Simulation summary

[DD-r2SCANH with spin-orbit coupling] KTlGa2Te3 (P2/m): calculated E_gap = 1.6 eV